amorphous InGaZnO4 (a-InGaZnO4), O atom (bonded to 1 Ga and 2 Zn; to 1 In, 1 Ga and 2 Zn without the defect; 3.03 Å from the defect) at interstitial H (charge -1; as H on metal; nearest metals Zn at 1.7 Å, Zn at 1.7 Å, Ga at 2.2 Å, In at 2.8 Å and In at 3.0 Å) by DFT-r2SCAN (remark: not checked against measurements; a learned potential made the glass; usually not the lowest form at this charge; without the cell's charged background, about 0.2 eV higher per unit of positive charge; with the core hole its sign may differ) => initial-state O 1s core-level binding energy shift relative to the O average in the defect-free film -0.14 eV, initial-state oxygen 1s core-electron binding energy minus that of the same atom without the defect -0.14 eV